formula	space group	case	functional	remark	result
NdTaO4	P2/c	+1% biaxial strain in the (010) plane	PBEsol	doubtful	energy relative to the unstrained structure 2.215 meV per atom
SnC2Si9	P3	+2% biaxial strain in the (0001) plane	PET-OMAD-S (machine-learned potential)	-	energy relative to the unstrained structure 10.25 meV per atom; mean in-plane stress σ∥ (positive = tensile) 4.706 GPa
HfSn2GeO8	Pmmm, no. 47	-1.6% biaxial strain parallel to (100)	MACE-MPA-0 (machine-learned potential)	-	energy relative to the unstrained structure 5.963 meV per atom; mean in-plane stress σ∥ (positive = tensile) -5.113 GPa
Cd2ZnSSe2	Cm, no. 8	-2% biaxial strain parallel to (100)	r²SCAN	-	energy relative to the unstrained structure 5.256 meV per atom; mean in-plane stress σ∥ (positive = tensile) -1.549 GPa
GaAlNAs	P3m1, no. 156	uniaxial strain ε = +3% along [1-100]	rev-vdW-DF2	doubtful	energy relative to the unstrained structure 3.829 meV per atom
Ta2Mo4CN5	P3m1, no. 156	+2% biaxial strain parallel to (0001)	MACE-MPA-0 (machine-learned potential)	-	energy relative to the unstrained structure 14.64 meV per atom; mean in-plane stress σ∥ (positive = tensile) 10.60 GPa
ordered SnSe0.75S0.25	Pm-3m, no. 221	+3.6% biaxial strain parallel to (111)	PBE	doubtful	energy relative to the unstrained structure 15.89 meV per atom
AlCl3	C2/m	+1.5% biaxial strain in the (001) plane	PBE+D3	-	energy relative to the unstrained structure 2.986 meV per atom; mean in-plane stress σ∥ (positive = tensile) 1.339 GPa
AgAl3	P4/mmm	-3% biaxial strain in the (001) plane	PET-OMAD-S (machine-learned potential)	-	energy relative to the unstrained structure 17.11 meV per atom; mean in-plane stress σ∥ (positive = tensile) -5.783 GPa
Al2B3N5	R3m, no. 160	uniaxially strained by +3% along [0001], zero transverse strain	SevenNet-0 (machine-learned potential)	-	energy relative to the unstrained structure 13.35 meV per atom; uniaxial stress (tension positive) 17.69 GPa
HfZrTi2O8	C222	+2% biaxial strain in the (100) plane	PBE	-	energy relative to the unstrained structure 5.996 meV per atom; mean in-plane stress σ∥ (positive = tensile) 3.794 GPa
ordered W0.5Mo0.5O3	P4/n, no. 85	uniaxial strain ε = -0.75% along [100]	vdW-DF-cx	-	energy relative to the unstrained structure 0.408 meV per atom; uniaxial stress (tension positive) -1.280 GPa
TiSi (titanium monosilicide)	Cmmm, no. 65	+3% biaxial strain parallel to (001)	PBE	doubtful	energy relative to the unstrained structure 14.49 meV per atom
ZnV2O6 (zinc metavanadate)	C2, no. 5	+2.25% biaxial strain parallel to (001)	PBE	doubtful: it includes the strain energy of another functional's geometry	energy relative to the unstrained structure -2.544 meV per atom
ordered MgS0.875Se0.125	P3m1, no. 156	uniaxial strain ε = +1% along [1-100]	SevenNet-l3i5 (machine-learned potential)	-	energy relative to the unstrained structure 0.400 meV per atom; uniaxial stress (tension positive) 0.549 GPa
titanium tungsten tantalum carbide TiWTaC3	P3m1, no. 156	-0.5% biaxial strain parallel to (0001)	PET-MAD-S 1.6 (machine-learned potential)	-	energy relative to the unstrained structure 0.688 meV per atom; mean in-plane stress σ∥ (positive = tensile) -2.074 GPa
potassium niobium oxide K3NbO8	I-42m, no. 121	-2% biaxial strain parallel to (110)	PET-OMAD-S (machine-learned potential)	-	energy relative to the unstrained structure 2.090 meV per atom; mean in-plane stress σ∥ (positive = tensile) -1.148 GPa
Ga (gallium)	Cmce, no. 64	-1% biaxial strain parallel to (100)	PBE	doubtful: the k-mesh, or the interpolation on it, may be too coarse	energy relative to the unstrained structure 1.297 meV per atom; mean in-plane stress σ∥ (positive = tensile) -1.087 GPa
NbP (niobium phosphide)	I41md, no. 109	-2.4% biaxial strain in (100), no Poisson relaxation	PBE	-	energy relative to the unstrained structure 25.47 meV per atom; mean in-plane stress σ∥ (positive = tensile) -11.04 GPa
Y2InGa3N6	P31m	-1% biaxial strain in the (0001) plane	PBEsol	-	energy relative to the unstrained structure 1.915 meV per atom; mean in-plane stress σ∥ (positive = tensile) -2.097 GPa
ordered MgI1.25Br0.75	-	freestanding sheet, +1.5% in-plane biaxial strain	PBE	-	energy relative to the unstrained structure 2.288 meV per atom; average in-plane stress σ2D (+ tensile, − compressive) 0.543 N/m
VNiCu	Imm2	-1.5% uniaxial strain along [001]	PET-OMat-S (machine-learned potential)	-	energy relative to the unstrained structure 1.854 meV per atom; uniaxial stress (tension positive) -3.595 GPa
Pt2Ru2GeSi3	Pm, no. 6	-3% biaxial strain parallel to (001)	PBE	-	energy relative to the unstrained structure 26.56 meV per atom; mean in-plane stress σ∥ (positive = tensile) -9.934 GPa
BaGaGeH	P3m1, no. 156	+4.5% biaxial strain in (11-20), no Poisson relaxation	r²SCAN	-	energy relative to the unstrained structure 27.38 meV per atom; mean in-plane stress σ∥ (positive = tensile) 4.246 GPa
titanium vanadium carbide TiVC2	R-3m, no. 166	-2% biaxial strain parallel to (11-20)	PBE	doubtful	energy relative to the unstrained structure 15.14 meV per atom
ordered CoGe0.5Si0.5	P21, no. 4	uniaxial strain ε = -0.5% along [001]	PET-OMat-S (machine-learned potential)	-	energy relative to the unstrained structure 0.195 meV per atom; uniaxial stress (tension positive) -1.111 GPa
strontium bismuth tantalum oxide Sr2BiTaO6	Amm2, no. 38	-2% biaxial strain parallel to (010)	SevenNet-0 (machine-learned potential)	-	energy relative to the unstrained structure 3.444 meV per atom; mean in-plane stress σ∥ (positive = tensile) -1.625 GPa
Cd2SeTe	P-4m2	+3% biaxial strain in the (001) plane	WC	-	energy relative to the unstrained structure 6.645 meV per atom; mean in-plane stress σ∥ (positive = tensile) 1.162 GPa
barium zirconium tin oxide Ba2ZrSnO6	P4/mmm, no. 123	+1.2% biaxial strain parallel to (001)	MACE-MPA-0 (machine-learned potential)	-	energy relative to the unstrained structure 3.737 meV per atom; mean in-plane stress σ∥ (positive = tensile) 3.225 GPa
potassium magnesium antimonide KMgSb	P4/nmm, no. 129	-3% biaxial strain parallel to (110)	r2SCAN+D4	-	energy relative to the unstrained structure 20.07 meV per atom; mean in-plane stress σ∥ (positive = tensile) -2.033 GPa
scandium indium nitride Sc5InN6	Cmmm, no. 65	+1.5% biaxial strain parallel to (100)	PET-OMAD-S (machine-learned potential)	-	energy relative to the unstrained structure 6.347 meV per atom; mean in-plane stress σ∥ (positive = tensile) 5.758 GPa
CsSnIBr2 perovskite	P4/mmm, no. 123	uniaxial strain ε = +2% along [110]	PBE	-	energy relative to the unstrained structure 1.045 meV per atom; uniaxial stress (tension positive) 0.390 GPa